According to PBE0-D3(BJ)//ωB97X-D3(BJ), the gas-phase dissociative electron attachment e⁻ + CF3CH2CF3 → CF3CHCF3 + H⁻ (parent molecule: 1,1,1,3,3,3-hexafluoropropane) (remark: not checked against measurements) has a 0 K thermochemical limit for the reaction of 3.73 eV.
At the B2GP-PLYP-D3(BJ)//ωB97X-D3(BJ) level, the gas-phase dissociative ionization e⁻ + GaMe2Cl → GaMe2 + Cl⁺ + 2 e⁻ (remark: not checked against measurements) shows a 0 K thermochemical limit for the reaction of 17.59 eV.